Formula	Space group	System	Theory	Remark	Result
La$_8$Sn$_5$P	I$\bar{4}$, tetragonal	Pb$_\text{Sn}$ center (site 1 of 2), 1 out of 10	DFT-PBEsol	-	density of states within about 0.4 eV of the Fermi energy 0.745 states/eV per atom
HfPt$_2$S$_3$Se$_3$	-	N$_\text{S}$ center (site 2 of 3) in a sheet, 1 out of 9	r²SCAN+rVV10	-	energy of substitution 3.26 eV
AgCu	R$\bar{3}$m, rhombohedral	Ir$_\text{Cu}$ center, 1 out of 16	vdW-DF	-	density of states within about 0.4 eV of the Fermi energy 0.294 states/eV per atom
L12 PdCu$_3$	Pm$\bar{3}$m, cubic	Ge$_\text{Pd}$ center, 1 out of 8	DFT-r2SCAN	-	density of states within about 0.4 eV of the Fermi energy 0.296 states/eV per atom
Ag$_3$TeSe$_4$	Pmn2$_1$, orthorhombic	(110) facet, 11.0-Å-thick slab	DFT-HSE06	-	calculated E$_g$ 0.61 eV
ordered In$_{0.8}$Ga$_{0.2}$Te$_{0.6}$Se$_{0.4}$	R3m, rhombohedral	(010) facet, 4.2-Å-thick slab	DFT (LDA)	doubtful	density of states within about 0.2 eV of the Fermi energy 0.062 states/eV per atom
Zr$_3$Ir$_2$AuAl$_3$	P$\bar{6}$2m, hexagonal	(10$\bar{1}$0) facet, 18.9-Å-thick slab	DFT-r2SCAN	-	density of states within about 0.2 eV of the Fermi energy 0.446 states/eV per atom
U4ReOsAl6	P-3m1	(10-10) surface, 4.5 Å film	DFT-PBEsol	-	E$_{vac}$ − E$_F$ 3.69 eV